Calculated properties

wurtzite gallium nitride in P6_3mc, hydrogen interstitial, charge 0, spin 1/2, about C3v symmetry, nucleus: Ga with 4 N at 1.95 Å, 3.97 Å from the atom with the most spin, mean of 3 alike by DD-PBE0 on HSE06 geometries (remark: this charge is never the stable one) → CQ(⁶⁹Ga) 1.70 MHz, net unpaired spin inside the atomic Voronoi polyhedron 0.002 electrons
beta-gallium oxide, complex formed by aluminum incorporated on the gallium sublattice and interstitial oxygen, charge +1, spin 1/2, on the Ga site with 6 O at a mean 2.00 Å, about C1 symmetry, nucleus: Ga with 4 O at 1.79 to 2.06 Å, 2.41 Å from the atom with the most spin by HSE06 → CQ(⁶⁹Ga) 77.7 MHz, quadrupolar asymmetry parameter ηQ 0.16, net unpaired spin inside the atomic Voronoi polyhedron -0.002 electrons, spin-up minus spin-down s occupation in the atom's PAW sphere -0.001 electrons, spin-up minus spin-down p occupation in the atom's PAW sphere -0.002 electrons